## TiN (titanium nitride) (I4/mmm, #139), niobium substitutional on titanium, (001)-oriented, in-plane biaxial strain of +2.25%, 1 of 16 sites doped
PBE results
average DOS within approximately ±0.4 eV of the Fermi level: 0.452 states/eV per atom

## GeSi$_2$O$_6$ (C2, #5)
LDA results
theoretical largest gap near E$_F$: 4.623 eV
theoretical energy separation between the highest filled and lowest empty states: 4.623 eV

## NiAg$_2$Al$_3$ (P4/mmm, #123)
PET-OMat-S (machine-learned potential) results
bulk modulus K: 103 GPa

## In$_2$ScGaO$_6$ (R3, #146)
LDA results
theoretical largest gap near E$_F$: 2.369 eV
theoretical energy separation between the highest filled and lowest empty states: 2.369 eV

## Y$_2$NiPtSb$_2$ (P$\bar{4}$m2, #115)
r2SCAN+rVV10 results
Hill-averaged shear modulus G$_H$: 57.64 GPa
E$_{VRH}$: 146.2 GPa
mixing energy relative to YNiSb and YPtSb in the F$\bar{4}$3m structure: 12.71 meV atom⁻¹
Poisson's ratio (Hill): 0.269
aggregate compressional wave velocity V$_P$: 4.661 km s⁻¹
aggregate shear-wave velocity V$_S$: 2.621 km s⁻¹

## columbite-type tin dioxide(001), slab thickness = 5.3 Å
PBEsol results
IP: 7.40 eV
experiment: SnO2 (P42/mnm): ionisation energy = 8.6 eV

## HfSi (hafnium monosilicide) (P6$_3$/mmc, #194), (10$\bar{1}$0) facet, slab thickness = 12.9 Å
WC results
average DOS within approximately ±0.2 eV of the Fermi level: 0.264 states/eV per atom

## Cu2Sb (P4/nmm), (001) surface, 12.3 Å film
LDA results
vacuum work function: 4.79 eV